Calculated properties

Calculations on an adatom of Au on free-standing monolayer BiOCl with r2SCAN+rVV10 + spin-orbit coupling (remark: a shallow level, mostly set by the cell's size; depends on the cell's size; the same atoms are lower as another defect; one charge is never the lowest in HSE06 (negative U); such values missed their lab check) yield a transition level above valence band (+1/0) of 2.75 eV, a transition level below conduction band (+1/0) of 0.09 eV and a transition level relative to the vacuum level (+1/0) of -4.98 eV. Calculations on the exchange reaction CrO$_{2}$Cl$_{2}$(g) + AlH(CH$_{3}$)$_{2}$(g) → CrH(O)$_{2}$Cl(g) + Al(CH$_{3}$)$_{2}$Cl(g) with transition-state theory with Eckart tunneling on ωB97M-V//ωB97X-D3(BJ) (remark: not checked against measurements; one step's saddle wasn't found in DFT; overstated, as the saddle lies below the reactants) yield a log10 of the reaction probability per collision (100 °C, high-pressure limit) of -3.4, a log10 of the reaction probability per collision (200 °C, high-pressure limit) of -3.9, a log10 of the reaction probability per collision (300 °C, high-pressure limit) of -4.2 and a log10 of the reaction probability per collision (400 °C, high-pressure limit) of -4.3.